AgN2P [I-42d], (301) face / r²SCAN+rVV10 (remark: may be polar) / surface energy: 2.01 J/m2
C2Nb2V [R-3m], (01-15) face / r2SCAN / surface energy: 2.04 J/m2
CaNi3 [R-3m], (10-11) face / r2SCAN / surface energy: 1.44 J/m2
CrPd8 [I4/mmm], (301) surface / r2SCAN / surface energy: 1.57 J/m2
Al3IrZr2 [R-3m], (10-11) face / r2SCAN / surface energy: 1.91 J/m2
Al7Cd8InSb8Te8 [P1], (1-11) face / r2SCAN / surface energy: 0.54 J/m2
Bi3InTa4O16 [P2], (100) surface / r2SCAN (remark: may be polar) / surface energy: 1.50 J/m2
Hg2BeTe3 [Cmc21], (100) surface / r²SCAN+rVV10 / surface energy: 0.25 J/m2
Gd2Hg [I4/mmm], (110) face / r2SCAN / surface energy: 1.03 J/m2
FeGaMn [P63/mmc], (21-30) face / r2SCAN / surface energy: 1.77 J/m2
ullmannite-type BiIrSe, (210) face / r2SCAN (remark: may be polar) / surface energy: 1.14 J/m2
BeN2Ti4 [Cmcm], (023) face / r2SCAN / surface energy: 2.40 J/m2
B3Co7Gd2 [P6/mmm], (10-13) face / r2SCAN / surface energy: 2.22 J/m2
As12Be8P4PbSn7 [P1], (021) face / r2SCAN / surface energy: 0.89 J/m2
BiInO4 [Cmmm], (010) face / r²SCAN+rVV10 / surface energy: 0.82 J/m2
LiAg3Au3 [P63/m], (10-10) surface / r2SCAN / surface energy: 0.95 J/m2
YSn2 [Cmcm], (041) surface / r2SCAN / surface energy: 0.93 J/m2
Nb4NiSi [P4/mcc], (102) face, spin polarization neglected / r2SCAN / surface energy: 2.68 J/m2
La3NiPt [R3], (01-15) face, spin polarization neglected / r2SCAN / surface energy: 0.81 J/m2
Au2O8Sr5 [I4/mmm], (112) face / r²SCAN+rVV10 / surface energy: 1.14 J/m2
Ba5Ga4Se10 [Cmme], (101) surface / r2SCAN / surface energy: 0.33 J/m2
Ba2N8Si5 [Pmn21], (100) face / r²SCAN+rVV10 / surface energy: 1.98 J/m2
B2 AlIr [Pm-3m], (211) face / r²SCAN+rVV10 / surface energy: 2.67 J/m2
AgCd15Be8O24 [P1], (10-1) surface / r2SCAN / surface energy: 0.97 J/m2